{"formula": "Al₂Ag₃Au₃(101̄0)", "sg": "P6̄2m", "case": "thickness t = 12.5 Å", "xc": "DFT-LDA", "remark": "doubtful: it includes the strain energy of another functional's geometry", "surface formation energy [J m-2]": 1.58}
{"formula": "CoSn", "sg": "Pm-3m", "xc": "DFT-LDA", "density of states N(E) averaged over approximately E_F ± 0.4 eV [states/eV per atom]": 0.861, "spin polarization near E_F [%]": -27.68, "highest spin moment of any atom [Bohr magnetons]": 0.467}
{"formula": "Si2C3", "sg": "Cm", "case": "neutral C vacancy (site 2 of 6), 50-atom cell, Si-rich", "xc": "rVV10", "remark": "doubtful: it includes the strain energy of another functional's geometry", "defect formation enthalpy ΔH_f [eV]": 3.44}
{"formula": "Re₃P₄", "sg": "P1̄", "case": "v_{Re} (q = 0) defect (6-fold site), Re-rich limit, 35-atom supercell", "xc": "GGA-PBEsol", "defect formation enthalpy ΔH_f [eV]": 2.08}
{"formula": "TiNbCSn", "sg": "P3̄m1", "case": "v_{C} (q = 0) defect (next to 6 Nb), 32-atom cell, chemical potentials of the pure elements", "xc": "SevenNet-0 (machine-learned potential)", "defect formation enthalpy ΔH_f [eV]": 1.68}
{"formula": "ScKTe₄", "sg": "P4/nbm", "xc": "r2SCAN meta-GGA", "V/N [Å³/atom]": 32.5}
{"formula": "Ti₂C(100)", "sg": "Pnma", "case": "thickness t = 19.8 Å", "xc": "r2SCAN meta-GGA", "surface formation energy [J m-2]": 2.81}
{"formula": "Na₄RbI₅(110)", "sg": "C2/m", "case": "thickness t = 8.8 Å", "xc": "N12", "CBM depth below vacuum [eV]": 2.17}
{"formula": "IrRuLaP₂", "sg": "P4/nmm", "xc": "GGA-PBEsol", "density of states N(E) averaged over approximately E_F ± 0.2 eV [states/eV per atom]": 0.360, "G_H [GPa]": 92.39, "Young's modulus (Voigt–Reuss–Hill average) [GPa]": 237.5, "elastic stiffness c11 [GPa]": 315.3, "elastic stiffness c12 [GPa]": 136.8, "elastic stiffness c13 [GPa]": 118.3}
{"formula": "Cu₄Ni₃Hf₂", "sg": "C2/m", "case": "Zr_{Hf} defect, sublattice concentration 1/8", "xc": "r2SCAN meta-GGA", "substitutional energy [eV]": 0.06}
{"formula": "AlPt₃Sc₂", "sg": "R3̄m", "xc": "HSE03", "density of states N(E) averaged over approximately E_F ± 0.4 eV [states/eV per atom]": 0.411}
{"formula": "Sn₂SiS₄", "sg": "Cm", "xc": "mBJ", "remark": "doubtful: the cells may differ in a second way, such as a distortion that only some of them made, so their differences needn't come from the stated change", "harmonic mean of the directional hole effective masses [m_e]": 0.732}